Mg3MoO6 (magnesium molybdenum oxide) (R3, #146) was studied in derived from the RPA on formation and cohesion (on r2SCAN's orbitals), where its RPA-calculated energy of formation per atom of oxygen equals -4.34 eV.
Mo2B2O9 (C2, #5) was studied in derived from the RPA on formation and cohesion (on r2SCAN's orbitals), where its RPA-calculated energy of formation per atom of oxygen equals -2.99 eV.
Within derived from the RPA on formation and cohesion (on r2SCAN's orbitals), Ba2LaSc2AlO8 (Pmc2_1, #26) is found to have a RPA-calculated energy of formation per atom of oxygen of -6.17 eV.
Within derived from the RPA on formation and cohesion (on r2SCAN's orbitals), LiSc2O3 (lithium scandium oxide) (Cmmm, #65) is found to have a RPA-calculated energy of formation per atom of oxygen of -6.37 eV.
YCuO2 (yttrium copper oxide) (P4/mmm, #123) was studied in derived from the RPA on formation and cohesion (on r2SCAN's orbitals), where its RPA-calculated energy of formation per atom of oxygen equals -4.43 eV.
beta-magnesium molybdate was studied in derived from the RPA on formation and cohesion (on r2SCAN's orbitals), where its RPA-calculated energy of formation per atom of oxygen equals -3.57 eV.
Within derived from the RPA on formation and cohesion (on r2SCAN's orbitals), CaSc2O3 (P-3m1) is found to have a RPA-calculated energy of formation per atom of oxygen of -6.14 eV.
Within derived from the RPA on formation and cohesion (on r2SCAN's orbitals), Ruddlesden-Popper strontium orthotitanate (I4/mmm, #139) is found to have a RPA-calculated energy of formation per atom of oxygen of -5.81 eV.
Within derived from the RPA on formation and cohesion (on r2SCAN's orbitals), BeMoO4 (I-4) is found to have a RPA-calculated energy of formation per atom of oxygen of -3.32 eV.